Task: estimate the DFT (PBEsol) result for calcium silver oxide (CaAgO2) in P4/mmm (on the lattice of SrAgO2).
Answer: lowest optical phonon frequency at Γ (imaginary shown as negative) -118.6 cm^-1

Q: What does HLE16 give for zinc-blende BeS in F-43m?
A: The calculated lowest direct bandgap is 6.555 eV.